rev-vdW-DF2 run on Te on S's site beside a vacancy of S across the layer in free-standing monolayer 2H-MoS2 (remark: such values missed their lab check) finished: transition level above valence band (+1/0) = -0.29 eV, transition level below conduction band (+1/0) = 2.02 eV, transition level relative to the vacuum level (+1/0) = -6.45 eV, transition level above valence band (0/-1) = 1.60 eV, transition level below conduction band (0/-1) = 0.12 eV, transition level relative to the vacuum level (0/-1) = -4.56 eV
r2SCAN meta-GGA run on baddeleyite-type HfO2, nearest-neighbor S_{O}–V_{O} pair, O sites with 3 Hf ligands, mean bond length 2.08 Å, and 3 Hf ligands, mean bond length 2.08 Å, net spin moment 1 μB when the charge is +1 and 0 μB when it is 0, metastable geometry at charge 0 (remark: such barriers missed their lab check, and real ones can be far lower) finished: classical capture barrier from the configuration-coordinate curves (electron capture at charge +1) = 0.00 eV, Marcus capture barrier (electron capture at charge +1) = 0.00 eV